Computed values

RPBE on r²SCAN geometries run on Ag_Ti substitutional defect in amorphous Ti47N33O20, site average (remark: not checked against measurements; a learned potential made the glass; some hops don't start from their lowest state; some hops differ from the host atom's; sites were chosen for an easy hop of the host's atom) finished: energy gained on bringing a Ti vacancy from far away to a neighbouring site = 0.21 eV
PBEsol on r²SCAN geometries run on Cu on Ti's site in amorphous Ti42C17N41, mean over sites (remark: not checked against measurements; a learned potential made the glass; some hops differ from the host atom's; sites were chosen for an easy hop of the host's atom) finished: energy gained on bringing a Ti vacancy from far away to a neighbouring site = 0.27 eV
RPBE on r²SCAN geometries run on amorphous TiN with one Ti atom replaced by V, site average (remark: not checked against measurements; a learned potential made the glass; sites were chosen for an easy hop of the host's atom) finished: energy gained on bringing a Ti vacancy from far away to a neighbouring site = 0.03 eV, vacancy-mediated migration barrier into an adjacent Ti vacancy = 1.20 eV, ΔQ relative to Ti self-diffusion (ΔE_m − E_b, vacancy mechanism, E_b > 0 for attraction) = 0.03 eV
PBEsol on r²SCAN geometries run on Cu_Ti substitutional defect in amorphous Ru50Ti50, site average (remark: not checked against measurements; a learned potential made the glass; only 1 site gave a value; sites were chosen for an easy hop of the host's atom) finished: energy gained on bringing a Ti vacancy from far away to a neighbouring site = 0.05 eV, vacancy-mediated migration barrier into an adjacent Ti vacancy = 0.98 eV